First-principles data

| Compound | Symmetry | System | Theory | Remark | Heat of solution from its element [eV] |
|---|---|---|---|---|---|
| hexagonal Sb$_2$Te | P-3m1 | dilute-limit Ge incorporation | r2SCAN+rVV10 | it replaces Sb; with a chemical potential of 0.0 eV for the replaced atom | -0.11 |